Computed values

Calculations on AgMg3 (P6_3/mmc, No. 194) with DFT (r2SCAN) yield a ρ of 3.79 g/cm^3, a ΔE vs. competing phases of 19 meV/atom, a cohesive energy E_c of 2.11 eV/atom and a N(E_F) of 0.29 per eV per atom.
With DFT-PBE, we obtain for InNi2Tm4Ge4 (C2/m, No. 12) a ρ of 9.33 g/cm^3, a ΔE vs. competing phases of -13 meV/atom and a N(E_F) of 0.31 per eV per atom.
With DFT (r2SCAN), we obtain for Pt3RhEu4 (Pmm2, No. 25) a ρ of 11.27 g/cm^3, a cohesive energy E_c of 4.77 eV/atom and a N(E_F) of 1.54 per eV per atom.
Calculations on CrNiTl2Cl6 (P4/mmm, No. 123) with r2SCAN+U yield a ρ of 5.15 g/cm^3, a ΔE vs. competing phases of 62 meV/atom and a N(E_F) of 0.10 per eV per atom.